With rev-vdW-DF2, we obtain for a P substitutional on S in hexagonal ordered GaSe₀.₅S₀.₅ (P6̄m2) (substitution level 1/8) (remark: doubtful: the moment doesn't fit the electron count, so bands are partly filled on this k-mesh) a net spin magnetisation per cell of 0.556 μ_B and a maximum local spin moment of 0.059 μ_B. Calculations on monoclinic WSSe (Cm) with PBE+D3(BJ) (remark: doubtful) yield an electron band mass of 0.49 mₑ. Calculations on a neutral Y vacancy (site 2 of 3) in monoclinic lanthanum yttrium lutetium oxide La₂Y₃LuO₉ (Cm) (30-atom supercell) with DFT (PBE) yield a net spin magnetisation per cell of 3.001 μ_B and a maximum local spin moment of 0.506 μ_B. Calculations on SnGeO4 (P-421m) with DFT (PBEsol) yield a lattice constant a of 4.599 Å, a c of 6.117 Å, a D_calc of 6.556 g/cm^3, an average nearest-neighbor distance of 1.927 Å and a minimum nearest-neighbour distance of 1.903 Å. With HSE06 hybrid DFT, we obtain for a (001)-oriented surface of monoclinic hafnium(IV) oxide (film thickness 5.3 Å) (remark: doubtful: a label or description may not fit the structure that was computed) a calculated VBM–CBM gap of 5.87 eV. As measured, bulk HfO2 (monoclinic, P21/c) has a band gap of 6.0 eV (approximate). Calculations on a Pb substitutional on Al in tetragonal AlBN₂ (P4̄m2) (substitution level 1/8) with HSE06@PBE yield a calculated width of the largest electronic gap close to E_F of 2.581 eV, a calculated energy gap between occupied and unoccupied states of 1.069 eV, a net spin magnetisation per cell of 0.995 μ_B and a maximum local spin moment of 0.125 μ_B. With DFT (PBE), we obtain for a (110)-oriented surface of B2 W₀.₅Mo₀.₅ (Pm3̄m) (film thickness 17.9 Å) a surface energy per unit area of 3.04 J m-2. Calculations on the (11-20) surface of Cd2SeTe (P3m1) (6.7 Å film) with r2SCAN meta-GGA yield a surface energy per unit area of 0.27 J m-2. Calculations on cubic chromium copper carbide Cr₃CuC (Pm3̄m) with DFT (PBEsol) yield a frequency of the highest optical mode at Γ in the computed cell of 834.0 cm-1. Calculations on a neutral C vacancy (site 4 of 5) in monoclinic ordered W₀.₈Mo₀.₂C (Cm) (30-atom simulation cell, with respect to the elemental phases) with r2SCAN meta-GGA yield a formation energy E_f of 2.80 eV. Calculations on a sheet of Sn2CuO3 (P4/nmm) (2 layers) with DFT-LDA yield a density of states N(E) averaged over approximately E_F ± 0.2 eV of 0.215 states/eV per atom. With LAK, we obtain for a (010)-oriented surface of orthorhombic rubidium oxide RbO (Immm) (film thickness 11.9 Å) an E_vac − E_CBM of 1.23 eV. With r2SCAN+rVV10, we obtain for a free-standing 2D crystal of SnGeSeS an E_vac − E_CBM of 4.05 eV. Calculations on monoclinic yttrium lutetium tantalum oxide YLuTa₂O₈ (P2) with MACE-MPA-0 (machine-learned potential) yield a cell volume per atom of 12.6 A^3/atom. Calculations on a (100)-oriented surface of tetragonal hafnium germanide Hf₃Ge₂ (P4/mbm) (film thickness 7.1 Å) with r2SCAN meta-GGA yield a density of states N(E) averaged over approximately E_F ± 0.2 eV of 1.003 states/eV per atom. With PET-OMat-S (machine-learned potential), we obtain for cubic intermetallic FeCo₃ (Fm3̄m) a ΔH_f of 0.03 eV per atom. Calculations on a (010)-oriented surface of monoclinic indium gallium arsenide InGa₅As₆ (Cm) (film thickness 6.1 Å) with DFT-LDA yield a valence band maximum below the vacuum level of 5.09 eV. With DFT (PBE), we obtain for a (112̄0)-oriented surface of A-type yttrium sesquioxide (P3̄m1) (film thickness 5.5 Å) (remark: doubtful: it includes the strain energy of another functional's geometry) a surface energy per unit area of 1.44 J m-2. Measurements on Y2O3 (cubic, Ia-3) find a mean surface energy of 1.66 J/m² (surface enthalpy). With PBE+D3(BJ), we obtain for a (11-20) film of MgSnAs2 (about 9 Å thick (on the ordered crystal's own axes), with Bi for the outermost As) a valence band maximum below the vacuum level of 4.70 eV. Calculations on a (0001)-oriented surface of beta-trigermanium tetranitride (film thickness 7.8 Å) with HSE06@PBE yield an E_vac − E_CBM of 5.03 eV. With DFT (PBEsol), we obtain for trigonal niobium vanadium selenide Nb₃VSe₈ (P3m1) a density of states N(E) averaged over approximately E_F ± 0.4 eV of 0.643 states/eV per atom, a DOS spin polarization near E_F of -7.41 % and a maximum local spin moment of 1.089 μ_B. With DFT (PBE), we obtain for a (001)-oriented surface of monoclinic lead(II) selenite (P2₁/m) (film thickness 12.8 Å) an average nearest-neighbor distance of 1.886 Å, a film thickness (nucleus to nucleus) of 11.11 Å and a minimum nearest-neighbour distance of 1.680 Å. With r2SCAN meta-GGA, we obtain for monoclinic gold arsenide Au₂As₃ (C2/m) a D_calc of 9.135 g/cm^3, an average nearest-neighbor distance of 2.441 Å, a lattice constant a of 6.169 Å, a b-axis lattice constant of 15.45 Å, a c of 5.029 Å and an angle between the a and c axes of the conventional cell of 110.2 degrees. Calculations on a (100)-oriented surface of orthorhombic ordered InTe₀.₅S₀.₅ (Pmn2₁) (film thickness 6.3 Å) with HSE06 hybrid DFT (remark: doubtful: the step to a band edge, which was taken from another method's bands, may not hold here) yield a valence band maximum below the vacuum level of 5.42 eV. With DFT (PBEsol), we obtain for a (010)-oriented surface of orthorhombic Ta₃As₂P (Imm2) (film thickness 5.1 Å) a surface energy per unit area of 2.88 J m-2. With PBE+D3(BJ), we obtain for a free-standing 2D crystal of tetragonal antimonyl bromide (P4/nmm) (number of layers: 1) an E_vac − E_CBM of 4.94 eV. With DFT (PBE), we obtain for a (100)-oriented surface of tetragonal hafnium nickel silicide HfNi₂Si₂ (I4/mmm) (film thickness 7.4 Å) (remark: doubtful: it includes the strain energy of another functional's geometry) a surface energy per unit area of 2.23 J m-2. With PET-OMat-S+D3(BJ) (machine-learned potential), we obtain for InGaSe2 (P-3m1) an incompressibility of 30 GPa. Calculations on a free-standing 2D crystal of trigonal MoSeTe (P3̄m1) (2L) with DFT-LDA yield a calculated lowest direct band-gap energy E_dir of 1.296 eV. Calculations on the (11-20) surface of InAlSbAs (P3m1) (10.9 Å film) with vdW-DF-C09 yield a calculated VBM–CBM gap of 0.83 eV. With DFT (PBE), we obtain for an Al substitutional on Ni in rhombohedral intermetallic PdNi (R3̄m) (25% Al-doped) a net spin magnetisation per cell of 1.692 μ_B and a maximum local spin moment of 0.484 μ_B. Calculations on an Au substitutional on Pd (site 2 of 3) in rhombohedral intermetallic Y₃Pd₄ (R3̄) (6.25% Au-doped) with revTPSS yield a density of states N(E) averaged over approximately E_F ± 0.4 eV of 0.538 states/eV per atom.